DFT results

Crystal & Symmetry & Case & Functional & Remark & Result \\
\hline
tetragonal FeCuAl & P4/nmm & - & GGA-PBEsol & - & volume per atom 12 Å³/atom \\
orthorhombic MgVO3 & Cmcm & Ge_Mg center, 1 in 8 & GGA-PBEsol & - & total spin magnetic moment of the cell 8 Bohr magnetons; largest atomic spin magnetic moment 0.780 Bohr magnetons \\
La2Rh2Au & Cmmm & neutral La vacancy, 25-atom cell & GGA-PBEsol & - & electronic density of states near the Fermi level (within about 0.4 eV) 0.589 states/eV per atom \\
monoclinic Ca3CdZn2N2As2 & Pm & - & WC & doubtful: it includes the strain energy of another functional's geometry & mixing energy relative to Ca2ZnNAs and Cd2ZnNAs in the P21/m structure -31.46 meV per atom \\
monoclinic Cs2Cd2SPo2 (010) & C2/m & 4.7 Å film & HISS & - & ionization potential 5.2 eV \\
Ta3NbW2Ru2 & Pmm2 & neutral Ta vacancy (site 2 of 3), 32-atom cell & HLE17 & - & electronic density of states near the Fermi level (within about 0.4 eV) 0.666 states/eV per atom \\
MgCdSSe & Pmc21 & Sb substituting for Se, 1 in 8 & HSE & - & a-axis lattice constant 4.163 Å; unit cell dimension b 7.330 Å; cell parameter along the c axis 6.868 Å; avg. dopant–NN distance (4 neighbors) 2.805 Å; relative change in volume per atom 1.586 % \\
monoclinic RaNaAgSiS4 & C2 & - & GGA-PBEsol & - & lowest photon energy hν with α ≥ 10 μm⁻¹ 3.110 eV; reflectance at 589 nm 19.91 %; n at 589 nm 2.611; imaginary refractive index (589 nm) 0.001; n at 193 nm 2.333; imaginary refractive index (193 nm) 1.710 \\